Within r2SCAN+rVV10 with HSE06 band edges, the cubic ZnS(110)/orthorhombic LaRhO3(100) heterojunction is found to have a band offset VBM(ZnS) − VBM(LaRhO3) of -0.832 eV and a band offset CBM(ZnS) − CBM(LaRhO3) of 0.426 eV.
trigonal Sc6ON2 (space group P-3m1, trigonal) was studied in r²SCAN, where its net magnetization equals 0.00 μB per atom.
a film of In on ZnS(110) was studied in r2SCAN with HSE06 band edges (remark: this method failed a lab check: a barrier's change between two contacts on one III–V crystal; this method failed a lab check: a barrier's change between two nitrides or other such compounds on Si or Ge), where its Schottky barrier Φn equals 1.28 eV and its Schottky barrier Φp equals 2.08 eV. Experimentally, In on ZnS has a Schottky barrier for electrons of 1.5 eV (300 K, n-type; average where reported values spread).
Within GGA-PBEsol, trigonal NiCuAl3 (space group P3m1, trigonal) is found to have a formation enthalpy of -0.43 eV/atom.
cubic ZnSe2(100) on an orthorhombic perovskite BaTiO3(100) substrate was studied in r2SCAN+rVV10, where its ideal work of separation (W_sep) equals 0.476 J/m^2, its minimum distance across the interface d_min equals 2.76 Å and its interface dipole equals -0.279 eV.
Within r2SCAN+rVV10, monoclinic MgWO4(010) on an orthorhombic Si2N2O(010) substrate is found to have an ideal work of separation (W_sep) of 2.03 J/m^2, a minimum distance across the interface d_min of 1.77 Å and an interface dipole of -2.46 eV.
hexagonal Ru(10-10) on a cubic BaZrO3(100) substrate was studied in r2SCAN+rVV10 (remark: this method failed a lab check: work of separation), where its ideal work of separation (W_sep) equals 2.02 J/m^2.
cubic BaF2(110) on an orthorhombic PbBr2(100) substrate was studied in r2SCAN+rVV10, where its ideal work of separation (W_sep) equals 0.178 J/m^2, its minimum distance across the interface d_min equals 3.17 Å and its interface dipole equals 0.108 eV.
rhombohedral Al2O3(01-12) on a cubic Sc2O3(100) substrate was studied in r2SCAN+rVV10, where its ideal work of separation (W_sep) equals 1.57 J/m^2, its minimum distance across the interface d_min equals 1.76 Å and its interface dipole equals 0.657 eV.
Cu3Au(111) on Ta2O5(111) (B-type pentoxide structure) was studied in r2SCAN+rVV10 with HSE06 band edges, where its Schottky barrier Φn equals 1.05 eV.
Within r2SCAN+rVV10, hexagonal GaN(11-20) on a polar orthorhombic ZrO2(210) substrate is found to have an ideal work of separation (W_sep) of 1.57 J/m^2, a minimum distance across the interface d_min of 1.90 Å and an interface dipole of 0.791 eV.
Within r2SCAN+rVV10, TiO2(101) [I41/amd] on a trigonal BaSb2O6(10-11) substrate is found to have an ideal work of separation (W_sep) of 1.72 J/m^2, a minimum distance across the interface d_min of 1.93 Å and an interface dipole of 0.802 eV.
Cmcm SrSn(010) on P63mc AlN(11-20), fit 2 was studied in r2SCAN+rVV10 with HSE06 band edges (remark: this method failed a lab check: a barrier's change between two metals on one substrate), where its Schottky barrier Φn equals 1.95 eV and its Schottky barrier Φp equals 3.69 eV.
tetragonal MgF2(100) on a rhombohedral RbNdO2(10-14) substrate was studied in r2SCAN+rVV10, where its ideal work of separation (W_sep) equals 0.445 J/m^2, its minimum distance across the interface d_min equals 1.95 Å and its interface dipole equals 1.77 eV.
a tetragonal Mo2N(001) contact on tetragonal SrO2(001) was studied in r2SCAN+rVV10 with HSE06 band edges (remark: this method failed a lab check: a barrier's change between two metals on one substrate), where its Schottky barrier Φn equals 3.95 eV and its Schottky barrier Φp equals 0.754 eV.
Within r2SCAN+rVV10 with HSE06 band edges, the orthorhombic MgSiN2(100)/hexagonal GaN(10-10) heterojunction is found to have a band offset VBM(MgSiN2) − VBM(GaN) of -0.726 eV and a band offset CBM(MgSiN2) − CBM(GaN) of 1.66 eV.
Within r2SCAN+rVV10, tetragonal Ti5Te4(110) on a cubic BaS(100) substrate is found to have a minimum distance across the interface d_min of 2.53 Å and an interface dipole of 1.13 eV.
Within r2SCAN+rVV10 with HSE06 band edges, a bct In(101) contact on layered LiNbO2(0001) (remark: this method failed a lab check: a barrier's change between two metals on one substrate) is found to have a Schottky barrier Φn of 2.16 eV and a Schottky barrier Φp of 0.195 eV.
orthorhombic CaSnO3(100) on a monoclinic SrNb2O6(010) substrate was studied in r2SCAN+rVV10, where its ideal work of separation (W_sep) equals 2.16 J/m^2, its minimum distance across the interface d_min equals 1.90 Å and its interface dipole equals 0.706 eV.
Within r2SCAN+rVV10, B1 MgO(100) on a tetragonal ZnSnAs2(100) substrate is found to have an ideal work of separation (W_sep) of 0.570 J/m^2, a minimum distance across the interface d_min of 2.15 Å and an interface dipole of -1.14 eV.
Within r2SCAN+rVV10 with HSE06 band edges, the cubic CaS(100)/rhombohedral RbLuS2(0001) heterojunction is found to have a band offset VBM(CaS) − VBM(RbLuS2) of -3.03 eV and a band offset CBM(CaS) − CBM(RbLuS2) of -2.86 eV.
Within r2SCAN+rVV10 with HSE06 band edges, the tetragonal BaTiO3(100)/tetragonal Pb2ZrTiO6(110) [perovskite (100)] heterojunction is found to have a band offset VBM(BaTiO3) − VBM(Pb2ZrTiO6) of -0.565 eV.
Pm-3m KMgF3(100) on Pnma La2TiO5(100), fit 2 was studied in r2SCAN+rVV10, where its ideal work of separation (W_sep) equals 1.22 J/m^2, its minimum distance across the interface d_min equals 1.98 Å and its interface dipole equals -0.163 eV.
Within r2SCAN+rVV10, cubic RhSi(110) on a cubic ZnS(110) substrate (remark: this method failed a lab check: work of separation) is found to have an ideal work of separation (W_sep) of 0.817 J/m^2.
Within r2SCAN+rVV10 with HSE06 band edges, a bilayer with ZrS2 on top of PtS2 is found to have a band offset CBM(ZrS2) − CBM(PtS2) of -0.711 eV.
Within r²SCAN, orthorhombic YCoSi (space group Pnma, orthorhombic) is found to have a bulk elastic modulus of 98 GPa.
Within r²SCAN, hexagonal ZrO is found to have a bulk elastic modulus of 211 GPa.
Within r2SCAN+rVV10 with HSE06 band edges, P-3m1 MgCl2(0001) on P63/m LaBr3(10-11) is found to have a band offset VBM(MgCl2) − VBM(LaBr3) of -1.24 eV and a band offset CBM(MgCl2) − CBM(LaBr3) of 1.36 eV.
Within GGA-PBEsol, hexagonal Ta6BeGe2 (space group P-62m, hexagonal) is found to have a ρ_calc of 14.41 g/cm^3, an energy above the convex hull of competing phases of 83 meV/atom and a DOS at EF of 1.12 per eV per atom.
Within r2SCAN+rVV10, R-3m Sb(0001) on R-3c CaCO3(0001) (remark: this method failed a lab check: work of separation) is found to have an ideal work of separation (W_sep) of 0.222 J/m^2.
rhombohedral Bi2Te3(0001) on a rhombohedral Bi4Te3(10-14) substrate was studied in r2SCAN+rVV10, where its ideal work of separation (W_sep) equals 0.277 J/m^2, its minimum distance across the interface d_min equals 3.43 Å and its interface dipole equals 0.245 eV.
Within r²SCAN, ε-NbN is found to have a ρ_calc of 8.25 g/cm^3, an energy above the convex hull of competing phases of -99 meV/atom, a cohesive energy of 6.94 eV/atom and a DOS at EF of 0.13 per eV per atom. Experimentally, NbN (fcc, Fm-3m) has a density of 8.4 g/cm³ (298 K). Experimentally, NbN (phase not stated) has a cohesive energy of 347 kcal/mol.